First-principles data

A (011) slab of SbTeSe<sub>3</sub> (No. 11) was studied in r²SCAN+rVV10 (remark: perhaps lowered by a distortion), where its specific surface energy equals 0.18 J m⁻².

A (001) slab of NaNi<sub>3</sub>O<sub>6</sub> (No. 12) was studied in r²SCAN (remark: may be polar), where its specific surface energy equals 0.75 J m⁻².

Within r²SCAN, a (110) slab of pyrochlore Y<sub>2</sub>Hf<sub>2</sub>O<sub>7</sub> is found to have a specific surface energy of 1.25 J m⁻².

Within r²SCAN, the (310) surface of NiMn2Te4 (Fd-3m) is found to have a specific surface energy of 0.40 J m⁻².